DFT results

4H-SiC, Au interstitial defect (Au<sub>i</sub>), 4H polytype, charge 0, spin 1/2, about C1 symmetry, nucleus: C with 4 Si at 1.83 to 1.90 Å, 1.83 Å from the atom with the most spin; DD-PBE0 on HSE06 geometries (remark: this charge is never the stable one); ¹³C isotropic hyperfine parameter a<sub>iso</sub> 30.3 MHz; ¹³C anisotropic hyperfine parameter b (A∥ = a + 2b) 4.14 MHz; Voronoi spin population of the atom 0.045 electrons
diamond (C), substitutional Co impurity (Co<sub>C</sub>), charge 0, spin 1/2, about C2v symmetry, nucleus: C with 4 C at 1.54 to 1.55 Å, 2.99 Å from the atom with the most spin, mean of 4 alike; PBEsol on HSE06 geometries; ¹³C isotropic hyperfine parameter a<sub>iso</sub> 4.94 MHz; ¹³C anisotropic hyperfine parameter b (A∥ = a + 2b) 0.73 MHz; Voronoi spin population of the atom 0.005 electrons